We ran r²SCAN+D3(BJ) on Cd₃InAlS₆ (R3m) and found that its frequency of the lowest Γ-point optical mode (negative values denote imaginary frequencies) is 23.53 1/cm. When MnP-type VS is calculated with DFT (PBEsol), the frequency of the lowest Γ-point optical mode (negative values denote imaginary frequencies) is 131.1 1/cm.